Relaxed structures from a DFT study of these cases:
- a Si dangling bond (backed by three N) with P in place of the Si near the interface of Si3N4 on the polar faces of Al0.25Ga0.75N
- a Si dangling bond (backed by three N) near the interface of Si3N4 on the polar faces of Al0.25Ga0.75N

They can include metastable forms and reference structures, such as a clean host or a free molecule. Learned potentials proposed many of the starting structures, and made any amorphous part.

A periodic cell (Al20Ga55H20N146PSi49, charge -2), relaxed in r2SCAN:
291
Lattice="11.4786 0 0 -0.4415 11.4701 0 -0.3003 -0.2072 23.7841" pbc="T T T"
H 8.26 7.446 0.013
H 7.323 10.343 0.028
N 10.209 1.197 0.464
N 0.076 6.647 0.556
N 9.214 4.421 0.692
N 6.129 5.103 0.75
N 6.999 2.009 0.772
N 3.799 2.7 0.792
N 10.602 9.712 0.837
N 4.312 11.09 0.788
N 0.743 3.537 0.852
N 5.272 8.07 0.912
N 2.147 8.916 0.859
N 1.659 0.424 1.012
N 3.105 5.833 1.009
N 8.39 7.459 1.03
N 7.485 10.46 1.017
Ga 8.748 2.531 1.216
Ga 5.678 3.276 1.205
Al 0.417 1.692 1.341
Al 9.27 10.985 1.315
Ga 6.542 0.313 1.397
Ga 3.389 0.914 1.446
Ga 2.592 4.104 1.419
Ga 10.97 4.894 1.41
Ga 7.859 5.625 1.384
Al 4.796 6.277 1.406
Ga 1.804 7.071 1.391
Ga 10.202 7.893 1.36
Al 0.867 10.201 1.435
Ga 3.928 9.341 1.502
Ga 7.014 8.665 1.551
N 8.804 2.533 3.243
N 9.247 10.953 3.241
N 0.364 1.771 3.273
N 5.67 3.354 3.28
N 10.986 4.867 3.327
N 10.143 7.868 3.33
N 0.879 10.088 3.348
N 6.541 0.227 3.361
N 3.512 0.972 3.398
N 2.587 4.066 3.391
N 7.86 5.572 3.373
N 4.847 6.355 3.364
N 1.75 7.136 3.394
N 3.913 9.336 3.432
N 6.963 8.641 3.468
Ga 1.7 0.467 3.898
Ga 10.104 1.264 3.932
Ga 6.992 2.054 3.87
Ga 3.936 2.784 3.947
Ga 9.212 4.309 3.934
Al 6.114 5.073 3.922
Al 3.067 5.842 3.881
Ga 10.565 9.67 3.943
Ga 0.823 3.534 3.951
Ga -0.011 6.624 4.005
Ga 8.354 7.356 3.96
Al 5.235 8.09 4.008
Al 2.156 8.871 4.005
Ga 7.467 10.46 3.96
Ga 4.364 11.161 4.026
N 6.12 5.054 5.835
N 3.012 5.855 5.836
N 1.704 0.474 5.889
N 10.106 1.24 5.895
N 6.994 1.974 5.876
N 3.911 2.766 5.912
N 0.788 3.555 5.919
N 9.266 4.31 5.901
N 8.35 7.378 5.915
N 5.204 8.142 5.896
N 2.178 8.865 5.91
N 10.548 9.668 5.898
N 7.434 10.473 5.923
N -0.017 6.568 5.961
N 4.382 11.141 5.986
Al 6.559 0.233 6.515
Ga 3.466 0.981 6.542
Ga 0.395 1.75 6.545
Ga 8.764 2.513 6.493
Ga 5.682 3.274 6.508
Ga 2.585 4.063 6.5
Al 10.993 4.809 6.516
Ga 7.883 5.57 6.474
Ga 4.788 6.325 6.494
Al 1.738 7.102 6.485
Ga 10.124 7.885 6.53
Ga 6.99 8.657 6.493
Al 3.908 9.378 6.519
Ga 0.845 10.161 6.546
Ga 9.22 10.931 6.54
N 6.544 0.225 8.427
N 8.761 2.508 8.446
N 10.998 4.796 8.418
N 7.832 5.561 8.422
N 1.735 7.102 8.381
N 6.952 8.634 8.446
N 3.93 9.337 8.413
N 3.428 1.01 8.517
N 0.423 1.706 8.525
N 5.637 3.292 8.48
N 2.619 4.013 8.474
N 4.835 6.321 8.467
N 10.113 7.918 8.478
N 0.853 10.197 8.525
N 9.217 10.921 8.497
Ga 9.202 4.318 9.017
Al 6.114 5.038 9.039
Ga -0.032 6.608 9.022
Ga 8.32 7.365 9.008
Al 5.229 8.095 9.021
Ga 10.091 1.243 9.1
Ga 6.984 2.007 9.082
Al 3.905 2.764 9.09
Ga 0.85 3.523 9.122
Ga 3.03 5.819 9.081
Ga 2.161 8.863 9.109
Ga 7.431 10.416 9.079
Ga 4.316 11.144 9.056
Al 1.724 0.46 9.159
Ga 10.565 9.699 9.19
N 9.194 4.314 10.944
N 6.13 5.003 10.936
N -0.018 6.643 10.948
N 8.344 7.382 10.921
N 5.211 8.09 10.911
N 10.066 1.296 11.047
N 3.904 2.768 10.993
N 2.965 5.844 11.031
N 7.428 10.412 11.044
N 4.263 11.051 10.999
N 1.685 0.453 11.083
N 7.038 1.983 11.057
N 0.819 3.496 11.124
N 2.18 8.805 11.079
N 10.558 9.754 11.214
Ga 10.966 4.866 11.524
Ga 6.463 0.17 11.594
Al 0.351 1.707 11.643
Al 8.785 2.58 11.57
Ga 5.669 3.231 11.629
Ga 7.861 5.621 11.581
Ga 4.784 6.275 11.55
Ga 10.096 7.899 11.609
Ga 6.983 8.596 11.565
Al 3.928 9.269 11.607
Ga 3.471 0.97 11.704
Al 1.667 7.069 11.677
Ga 2.603 4.059 11.778
Ga 9.128 11.027 11.759
Ga 0.945 10.117 11.871
H 0.224 1.506 13.217
H 3.674 1.113 13.275
N 6.087 0.01 13.424
N 8.937 2.939 13.374
N 10.785 5.192 13.45
N 5.002 6.111 13.445
N 8.068 5.762 13.498
N 1.381 7.141 13.547
N 9.982 7.808 13.502
N 6.974 8.276 13.45
N 2.939 4.282 13.649
N 4.05 8.69 13.553
N 5.569 3.143 13.723
N 9.015 -0.016 13.795
N 1.565 9.816 13.812
H 6.54 3.399 13.939
H -0.026 4.523 13.874
Si 9.142 4.556 13.935
Si 8.384 7.407 14.021
Si 5.48 7.618 14.048
H 4.246 9.621 13.958
Si -0.225 6.829 14.127
Si 4.54 4.662 14.207
H 0.441 2.64 14.292
Si 2.374 8.328 14.322
H 9.316 10.962 14.351
Si 5.612 1.344 14.467
Si 6.95 11.174 14.492
Si 8.838 1.713 14.555
N 0.544 3.383 14.995
N 7.266 1.381 15.138
Si 2.165 3.897 15.12
Si 0.879 10.58 15.108
N 1.511 0.784 15.351
N 10.652 10.627 15.521
N 9.194 4.3 15.599
N 10.099 1.82 15.741
N 3.366 2.732 15.684
N 8.444 7.835 15.73
N 4.651 0.465 15.763
N 5.672 7.654 15.754
N 6.582 10.177 15.801
N 4.685 4.846 15.93
N -0.406 6.766 15.874
Si 10.61 3.438 16.03
N 2.789 8.021 16.003
Si -0.111 0.786 16.127
Si 3.01 1.171 16.116
H 9.016 5.077 16.222
N 1.934 5.245 16.245
Si 7.018 8.583 16.316
N 1.255 9.991 16.742
Si 4.547 3.349 16.818
Si 9.784 7.55 16.775
Si 4.353 7.91 16.759
Si 5.251 10.869 16.804
H 6.492 2.121 16.969
Si 0.484 5.728 17.018
Si 3.424 5.383 17.066
Si -0.397 10.175 17.149
N 4.214 9.566 17.361
N 11.066 4.181 17.471
Si 2.489 9.151 17.458
N 5.721 2.413 17.567
N 2.545 1.326 17.747
H 6.805 6.049 17.737
N -0.167 0.299 17.846
N 10.269 8.896 17.794
N 3.477 3.975 18.031
N 9.392 6.397 17.969
N 4.043 6.685 17.963
N 7.041 8.766 18.021
N 6.749 0.131 18.064
H 1.982 0.594 18.152
N 0.591 6.733 18.44
Si 7.918 5.968 18.699
H 8.61 2.157 18.799
Si 2.736 2.667 18.785
Si 7.298 10.375 18.751
N 9.617 2.19 18.927
Si 10.033 3.87 18.914
Si 5.733 1.339 19.064
N 8.333 4.4 19.221
N 2.095 8.832 19.188
Si 10.313 0.663 19.25
Si 10.573 6.469 19.261
N 8.934 10.657 19.323
Si 10.069 9.271 19.503
Si 6.493 8.112 19.598
N 4.063 2.129 19.744
Si 4.291 6.224 19.71
Si 1.607 7.244 19.785
N 4.48 11.264 19.842
N 1.441 2.978 19.896
N 10.974 4.919 19.933
N 5.414 4.844 19.985
N 2.561 5.841 20.113
N 7.504 6.866 20.134
N 4.884 7.889 20.138
N 9.896 7.743 20.184
N 6.622 9.734 20.197
N 6.405 2.425 20.319
Si 7.051 3.999 20.317
N 2.118 0.293 20.354
N -0.057 9.872 20.439
Si 1.205 4.615 20.509
Si 1.697 10.031 20.452
Si 3.761 0.678 20.644
Si 4.809 3.368 20.721
Si 4.744 9.675 20.691
Si 1.075 1.54 20.917
H -0.419 10.687 20.949
N 10.931 0.91 20.951
N 0.721 7.345 21.404
Si 8.698 7.379 21.379
H 0.154 8.193 21.362
N 3.082 9.795 21.585
Si 7.244 10.1 21.784
N 8.332 0.299 21.998
N 7.41 4.327 21.995
N 3.906 3.641 22.052
H 7.514 0.897 22.165
N 0.789 4.787 22.209
N 9.607 6.05 22.234
N 8.268 8.813 22.172
N 3.994 0.895 22.327
N 5.501 10.109 22.287
Si 9.779 1.258 22.36
N 10.081 3.029 22.376
N 1.468 2.125 22.471
Si -0.124 6.224 22.51
Si 8.969 4.44 22.693
Si 3.25 2.366 22.847
P 6.373 5.544 22.819
Si 4.011 10.797 22.817
Si 0.309 3.312 22.907
H 1.924 8.693 23.621
H 10.24 9.468 23.597
H 5.016 7.931 23.675

A periodic cell (Al20Ga55H20N146PSi49, charge -2), relaxed in r2SCAN:
291
Lattice="11.4786 0 0 -0.4415 11.4701 0 -0.3003 -0.2072 23.7841" pbc="T T T"
H 7.269 10.318 0.032
N 10.206 1.201 0.515
N 0.037 6.643 0.555
N 9.252 4.373 0.651
N 7.011 1.952 0.831
N 3.889 2.724 0.827
N 2.118 8.917 0.849
N 10.559 9.687 0.832
N 4.306 11.089 0.78
N 0.847 3.529 0.91
N 6.077 5.012 0.889
N 8.297 7.35 0.915
N 5.235 8.083 0.912
N 1.643 0.434 0.959
N 7.471 10.409 1.018
Ga 8.749 2.508 1.229
Al 4.761 6.271 1.343
Ga 10.116 7.856 1.327
Al 9.241 10.975 1.322
Ga 6.54 0.264 1.439
Ga 3.378 0.915 1.421
Al 0.413 1.694 1.373
Ga 5.733 3.203 1.384
Ga 10.989 4.861 1.409
Ga 7.846 5.517 1.366
N 3.021 5.815 1.429
Ga 1.717 7.107 1.438
Al 0.835 10.207 1.418
Ga 2.622 4.021 1.545
Ga 6.982 8.614 1.542
Ga 3.899 9.345 1.503
N 9.224 10.943 3.244
N 0.353 1.758 3.29
N 8.8 2.519 3.263
N 10.981 4.849 3.327
N 7.853 5.542 3.344
N 10.087 7.854 3.294
N 0.851 10.101 3.332
N 6.528 0.201 3.392
N 3.497 0.953 3.383
N 5.674 3.312 3.376
N 4.871 6.369 3.376
N 1.675 7.179 3.422
N 3.886 9.332 3.432
N 2.588 3.994 3.479
N 6.95 8.623 3.456
Al 3.054 5.849 3.701
Ga 1.688 0.462 3.916
Ga 10.094 1.247 3.944
Ga 7.005 2.018 3.92
Ga 9.205 4.294 3.942
Al 6.095 5.074 3.928
Ga 10.54 9.654 3.927
Ga 3.934 2.739 4.014
Ga 0.808 3.517 3.986
Ga -0.057 6.621 4.007
Ga 8.319 7.331 3.957
Al 5.215 8.081 4.008
Al 2.125 8.887 4.014
Ga 7.455 10.432 3.97
Ga 4.343 11.146 4.035
N 6.108 5.049 5.842
N 2.988 5.859 5.792
N 1.69 0.472 5.899
N 10.095 1.232 5.905
N 6.991 1.96 5.909
N 0.763 3.551 5.942
N 9.249 4.306 5.907
N 8.328 7.367 5.909
N 5.185 8.15 5.898
N 2.156 8.876 5.914
N 10.529 9.66 5.886
N 7.419 10.462 5.93
N 3.901 2.749 5.958
N -0.049 6.566 5.959
N 4.364 11.139 5.995
Al 6.543 0.222 6.527
Ga 8.758 2.507 6.507
Ga 5.676 3.272 6.52
Ga 2.574 4.083 6.481
Al 10.972 4.809 6.525
Ga 7.863 5.564 6.481
Ga 4.751 6.321 6.462
Al 1.723 7.096 6.456
Ga 10.1 7.882 6.528
Ga 6.969 8.647 6.495
Al 3.888 9.377 6.522
Ga 0.822 10.158 6.55
Ga 9.204 10.923 6.541
Ga 3.449 0.971 6.567
Ga 0.381 1.747 6.56
N 6.526 0.225 8.437
N 10.977 4.801 8.425
N 7.815 5.563 8.427
N 1.713 7.108 8.364
N 6.933 8.635 8.447
N 3.908 9.341 8.415
N 3.409 1.009 8.532
N 0.406 1.708 8.537
N 8.748 2.511 8.457
N 5.625 3.294 8.488
N 2.6 4.019 8.469
N 4.814 6.324 8.453
N 10.091 7.924 8.475
N 0.83 10.203 8.527
N 9.2 10.924 8.499
Ga 9.183 4.322 9.023
Al 6.09 5.046 9.031
Ga -0.05 6.616 9.013
Ga 8.3 7.367 9.007
Al 5.207 8.095 9.01
Ga 10.075 1.246 9.108
Ga 6.969 2.009 9.085
Al 3.886 2.771 9.083
Ga 0.834 3.53 9.119
Ga 3.009 5.827 9.065
Ga 2.137 8.865 9.102
Ga 7.415 10.415 9.079
Ga 4.297 11.144 9.059
Al 1.705 0.463 9.168
Ga 10.544 9.702 9.19
N 9.171 4.323 10.95
N 6.106 5.014 10.93
N -0.042 6.658 10.94
N 8.321 7.39 10.918
N 5.188 8.1 10.901
N 3.884 2.778 10.988
N 2.938 5.859 11.02
N 7.413 10.42 11.044
N 4.244 11.061 10.999
N 1.669 0.466 11.092
N 10.05 1.306 11.056
N 7.022 1.992 11.061
N 0.796 3.507 11.127
N 2.154 8.822 11.077
N 10.536 9.766 11.212
Ga 10.945 4.882 11.514
Ga 4.758 6.287 11.535
Ga 6.447 0.178 11.583
Al 0.334 1.718 11.646
Al 8.767 2.59 11.577
Ga 5.649 3.243 11.62
Ga 7.835 5.631 11.574
Ga 10.072 7.911 11.603
Ga 6.959 8.604 11.556
Al 3.905 9.28 11.594
Ga 3.459 0.983 11.699
Al 1.642 7.085 11.669
Ga 2.584 4.074 11.763
Ga 9.11 11.035 11.758
Ga 0.918 10.134 11.873
H 0.216 1.5 13.224
H 3.702 1.138 13.276
N 6.072 0.016 13.41
N 8.926 2.955 13.387
N 10.758 5.223 13.438
N 4.975 6.132 13.429
N 6.942 8.289 13.441
N 8.036 5.776 13.491
N 1.342 7.181 13.536
N 9.944 7.833 13.496
N 4.013 8.717 13.538
N 2.924 4.301 13.631
N 5.547 3.156 13.711
N 8.999 0.008 13.803
N 1.512 9.863 13.821
H 6.518 3.405 13.935
H -0.047 4.557 13.853
Si 9.12 4.583 13.929
H 4.218 9.648 13.941
Si 8.35 7.421 14.012
Si 5.444 7.639 14.033
Si -0.26 6.86 14.12
Si 4.524 4.68 14.19
H 0.426 2.649 14.252
Si 2.33 8.375 14.305
Si 5.564 1.344 14.44
H 9.296 10.985 14.362
Si 6.928 11.185 14.48
Si 8.807 1.73 14.565
N 0.525 3.401 14.948
N 7.23 1.389 15.132
Si 2.145 3.915 15.094
Si 0.841 10.618 15.136
N 1.48 0.818 15.42
N 9.194 4.342 15.595
N 10.611 10.675 15.553
N 4.612 0.45 15.735
N 3.33 2.741 15.662
N 5.627 7.664 15.741
N 8.409 7.834 15.721
N 10.057 1.858 15.787
N 6.552 10.162 15.763
N 4.67 4.859 15.912
N -0.446 6.79 15.872
Si 10.61 3.476 15.985
N 2.737 8.084 15.974
Si -0.141 0.826 16.169
Si 2.997 1.195 16.157
H 9.008 5.107 16.232
N 1.92 5.283 16.203
Si 6.983 8.574 16.307
Si 4.298 7.942 16.725
Si 4.502 3.365 16.792
Si 9.728 7.55 16.791
N 1.209 10.025 16.772
Si 5.229 10.85 16.756
H 6.399 2.08 16.875
Si 3.407 5.413 17.041
Si 0.49 5.788 16.991
Si -0.443 10.207 17.174
N -0.363 4.174 17.433
N 4.185 9.586 17.351
N 5.632 2.346 17.494
Si 2.456 9.178 17.459
H 6.76 5.954 17.746
N 2.617 1.369 17.818
N 10.221 8.919 17.802
N -0.22 0.349 17.887
N 3.942 6.752 17.923
N 6.784 0.089 18.003
N 3.447 4.008 17.988
N 9.318 6.394 17.983
N 7.038 8.752 18.012
H 2.082 0.627 18.242
H 8.967 2.074 18.266
N 0.539 6.795 18.414
Si 7.833 5.846 18.745
Si 7.316 10.345 18.741
Si 2.782 2.744 18.85
Si 5.776 1.252 18.943
Si 10.143 3.929 18.855
N 9.511 2.174 19.134
N 8.447 4.298 19.064
Si 10.523 6.503 19.226
N 2.074 8.878 19.195
Si 10.353 0.633 19.369
N 8.945 10.653 19.391
Si 10.08 9.281 19.522
Si 6.486 8.083 19.598
Si 4.192 6.295 19.672
N 4.925 -0.146 19.785
Si 1.531 7.313 19.793
N 4.066 2.315 19.909
N 1.418 3.055 19.886
N 5.231 5.037 19.927
N 10.986 4.968 19.926
N 6.502 2.343 20.06
N 2.467 5.912 20.093
N 7.491 6.825 20.139
N 4.851 7.955 20.097
Si 7.967 3.115 20.221
N 9.891 7.758 20.193
N 6.644 9.726 20.191
N 2.186 0.366 20.394
N -0.03 9.919 20.43
Si 1.192 4.693 20.501
Si 1.734 10.1 20.458
Si 5.191 3.514 20.584
Si 3.841 0.788 20.652
Si 4.764 9.707 20.663
N 11.017 0.946 21.011
Si 1.173 1.633 20.953
H -0.4 10.701 20.984
Si 8.684 7.321 21.349
N 0.681 7.413 21.44
H 0.119 8.261 21.415
N 3.121 9.859 21.577
N 8.021 3.476 21.802
Si 7.28 10.073 21.785
N 8.425 0.261 22.046
N 0.874 4.877 22.23
N 9.585 5.982 22.215
N 8.226 8.722 22.189
N 4.162 0.952 22.323
N 4.644 3.651 22.256
N 5.54 10.131 22.267
H 7.626 0.828 22.358
Si 9.863 1.29 22.43
N 1.797 2.302 22.425
N 10.449 2.984 22.488
Si -0.144 6.249 22.518
Si 9.187 4.254 22.64
Si 4.066 10.825 22.81
Si 3.554 2.451 22.873
P 5.307 5.201 22.901
Si 0.571 3.369 22.971
H 1.898 8.681 23.612
H 10.193 9.455 23.592
H 7.926 7.3 23.688
H 4.961 7.923 23.674

A periodic cell (Al20Ga55H20N146PSi49, charge -1, net moment 1 μB), relaxed in r2SCAN:
291
Lattice="11.4786 0 0 -0.4415 11.4701 0 -0.3003 -0.2072 23.7841" pbc="T T T"
H 7.298 10.346 0.024
N 10.206 1.2 0.465
N 0.067 6.641 0.548
N 9.202 4.427 0.689
N 6.16 5.105 0.697
N 7.003 1.998 0.76
N 3.806 2.703 0.802
N 0.741 3.534 0.849
N 2.14 8.909 0.849
N 10.584 9.696 0.827
N 4.309 11.088 0.787
N 5.262 8.067 0.904
N 1.652 0.417 0.993
N 3.115 5.825 0.984
N 8.349 7.404 0.959
N 7.481 10.445 1.011
Ga 8.75 2.516 1.221
Ga 5.681 3.246 1.231
Al 0.416 1.687 1.345
Ga 10.175 7.875 1.34
Al 9.264 10.98 1.311
Ga 6.538 0.302 1.403
Ga 3.38 0.906 1.446
Ga 2.59 4.103 1.426
Ga 10.972 4.89 1.411
Al 4.79 6.287 1.419
Ga 1.806 7.064 1.381
Al 0.857 10.193 1.427
Ga 7.877 5.6 1.463
Ga 7.005 8.652 1.539
Ga 3.917 9.341 1.5
N 8.801 2.529 3.239
N 9.241 10.948 3.232
N 0.363 1.767 3.27
N 5.67 3.353 3.274
N 10.979 4.861 3.323
N 10.124 7.857 3.304
N 0.873 10.081 3.338
N 6.537 0.223 3.359
N 3.507 0.967 3.393
N 2.584 4.066 3.389
N 7.849 5.562 3.385
N 4.848 6.345 3.356
N 1.746 7.128 3.381
N 3.91 9.33 3.427
N 6.962 8.63 3.452
Ga 1.695 0.459 3.905
Ga 10.104 1.256 3.934
Ga 6.992 2.045 3.882
Ga 9.218 4.294 3.95
Al 6.101 5.064 3.947
Al 3.06 5.838 3.893
Ga 10.559 9.662 3.935
Ga 3.929 2.777 3.951
Ga 0.821 3.528 3.956
Ga -0.018 6.621 3.998
Ga 8.348 7.36 3.976
Al 5.232 8.088 4.007
Al 2.151 8.866 4.001
Ga 7.464 10.454 3.959
Ga 4.359 11.157 4.028
N 6.115 5.049 5.842
N 3.01 5.853 5.835
N 1.701 0.469 5.888
N 10.103 1.237 5.891
N 6.992 1.972 5.875
N 3.909 2.762 5.908
N 0.785 3.553 5.917
N 9.263 4.307 5.902
N -0.021 6.567 5.95
N 8.346 7.372 5.915
N 5.202 8.137 5.89
N 2.175 8.861 5.903
N 10.544 9.661 5.887
N 7.43 10.468 5.916
N 4.379 11.137 5.982
Al 6.556 0.228 6.517
Ga 3.463 0.977 6.546
Ga 0.393 1.747 6.549
Ga 8.762 2.506 6.5
Ga 5.678 3.268 6.519
Ga 2.583 4.059 6.505
Al 10.993 4.808 6.519
Ga 7.88 5.565 6.486
Ga 4.784 6.325 6.504
Al 1.734 7.101 6.487
Ga 10.123 7.882 6.534
Ga 6.986 8.655 6.499
Al 3.904 9.374 6.52
Ga 0.841 10.156 6.546
Ga 9.218 10.926 6.539
N 6.543 0.224 8.426
N 8.76 2.506 8.447
N 10.998 4.795 8.416
N 7.831 5.559 8.426
N 1.733 7.1 8.379
N 6.951 8.632 8.446
N 3.929 9.335 8.411
N 3.428 1.008 8.516
N 0.422 1.705 8.524
N 5.636 3.29 8.482
N 2.618 4.011 8.473
N 4.834 6.32 8.469
N 10.112 7.916 8.476
N 0.852 10.195 8.521
N 9.216 10.919 8.493
Ga 9.203 4.316 9.022
Al 6.112 5.037 9.044
Ga -0.033 6.607 9.026
Ga 8.319 7.364 9.013
Al 5.228 8.095 9.025
Ga 10.091 1.241 9.103
Ga 6.984 2.004 9.087
Al 3.904 2.762 9.095
Ga 0.849 3.521 9.125
Ga 3.028 5.818 9.084
Ga 2.16 8.861 9.11
Ga 7.431 10.415 9.082
Ga 4.315 11.142 9.059
Al 1.723 0.458 9.161
Ga 10.564 9.698 9.191
N 9.195 4.315 10.946
N 6.13 5.003 10.939
N -0.017 6.643 10.949
N 8.344 7.382 10.923
N 5.212 8.091 10.913
N 10.068 1.297 11.048
N 3.904 2.767 10.995
N 2.966 5.843 11.032
N 7.429 10.413 11.044
N 4.264 11.052 11.001
N 1.686 0.454 11.084
N 7.039 1.983 11.059
N 0.82 3.497 11.125
N 2.181 8.806 11.078
N 10.558 9.755 11.212
Ga 10.967 4.866 11.525
Ga 6.464 0.17 11.596
Al 0.352 1.707 11.646
Al 8.786 2.581 11.573
Ga 5.67 3.231 11.631
Ga 7.862 5.621 11.583
Ga 4.785 6.276 11.552
Ga 10.098 7.901 11.609
Ga 6.984 8.598 11.566
Al 3.929 9.27 11.607
Ga 3.472 0.97 11.706
Al 1.669 7.07 11.677
Ga 2.604 4.059 11.78
Ga 9.129 11.027 11.759
Ga 0.945 10.117 11.869
H 0.227 1.509 13.22
H 3.684 1.116 13.28
N 6.089 0.012 13.427
N 8.94 2.942 13.377
N 5.005 6.114 13.447
N 10.789 5.195 13.451
N 8.07 5.766 13.499
N 1.386 7.144 13.548
N 9.985 7.812 13.502
N 6.976 8.282 13.453
N 4.053 8.693 13.555
N 5.573 3.146 13.725
N 2.945 4.282 13.652
N 9.018 -0.011 13.797
N 1.57 9.821 13.811
H 6.545 3.402 13.94
H -0.022 4.528 13.874
Si 9.144 4.56 13.935
Si 8.387 7.411 14.019
Si 5.483 7.622 14.047
H 4.25 9.626 13.956
Si -0.221 6.833 14.124
Si 4.546 4.664 14.208
H 0.444 2.646 14.295
Si 2.377 8.333 14.32
H 9.319 10.966 14.35
Si 5.614 1.348 14.465
Si 6.953 11.179 14.493
Si 8.84 1.717 14.557
N 0.548 3.387 15
N 7.268 1.385 15.142
Si 2.17 3.899 15.121
Si 0.885 10.589 15.105
N 1.517 0.792 15.355
N 10.658 10.635 15.519
N 9.198 4.307 15.601
N 10.099 1.826 15.749
N 3.372 2.74 15.695
N 8.448 7.842 15.728
N 4.657 0.474 15.77
N 5.677 7.66 15.755
N 6.588 10.185 15.807
N 4.695 4.85 15.933
N -0.399 6.772 15.873
Si 10.613 3.445 16.03
N 2.794 8.03 16.006
Si -0.106 0.794 16.126
Si 3.016 1.177 16.12
H 9.026 5.091 16.217
N 1.941 5.247 16.25
Si 7.022 8.59 16.312
N 1.261 10.001 16.743
Si 4.557 3.355 16.822
Si 9.79 7.558 16.766
Si 4.358 7.921 16.756
Si 5.257 10.878 16.806
H 6.492 2.119 16.973
Si 0.491 5.734 17.013
Si 3.434 5.388 17.062
Si -0.391 10.181 17.143
N 4.22 9.574 17.369
N 11.069 4.188 17.474
Si 2.494 9.16 17.454
N 5.732 2.422 17.581
H 6.809 6.037 17.722
N -0.164 0.302 17.847
N 2.552 1.334 17.754
N 10.276 8.901 17.79
N 3.495 3.989 18.043
N 9.395 6.404 17.962
N 4.049 6.692 17.962
N 7.046 8.77 18.021
N 6.762 0.14 18.072
H 1.978 0.607 18.153
N 0.596 6.737 18.44
H 8.641 2.154 18.674
Si 7.922 5.973 18.683
Si 2.74 2.679 18.783
Si 7.306 10.379 18.752
N 9.62 2.196 18.942
Si 10.041 3.874 18.915
Si 5.751 1.346 19.071
Si 10.318 0.667 19.249
N 8.342 4.414 19.239
Si 10.576 6.475 19.249
N 2.097 8.838 19.19
N 8.941 10.659 19.334
Si 10.081 9.28 19.494
Si 6.492 8.117 19.589
Si 4.281 6.243 19.697
N 4.058 2.143 19.76
Si 1.605 7.253 19.785
N 4.495 11.281 19.85
N 1.445 2.991 19.896
N 10.972 4.929 19.936
N 5.42 4.873 20.024
N 2.561 5.85 20.12
N 7.5 6.865 20.121
N 4.885 7.895 20.143
N 9.902 7.749 20.176
N 6.627 9.734 20.198
N 6.406 2.457 20.334
Si 7.059 4.025 20.321
N 2.123 0.3 20.355
N -0.052 9.876 20.445
Si 1.7 10.038 20.449
Si 1.198 4.626 20.501
Si 3.765 0.683 20.646
Si 4.82 3.37 20.717
Si 4.748 9.684 20.689
Si 1.085 1.549 20.915
N 10.939 0.92 20.956
H -0.415 10.691 20.953
Si 8.7 7.378 21.344
N 0.712 7.349 21.409
H 0.156 8.204 21.37
N 3.087 9.806 21.581
Si 7.241 10.083 21.787
N 8.341 0.277 22.012
N 7.386 4.359 22.045
N 3.978 3.653 22.093
H 7.527 0.857 22.249
N 0.782 4.794 22.204
N 9.579 6.039 22.231
N 8.234 8.768 22.186
N 4.001 0.902 22.33
N 5.503 10.107 22.291
Si 9.783 1.246 22.358
N 10.077 3.027 22.376
N 1.493 2.147 22.463
Si -0.134 6.227 22.506
Si 8.989 4.418 22.695
P 6.141 5.378 22.779
Si 4.012 10.799 22.817
Si 3.271 2.372 22.858
Si 0.32 3.318 22.905
H 1.919 8.689 23.611
H 10.233 9.461 23.587
H 7.964 7.301 23.728
H 5.002 7.938 23.668
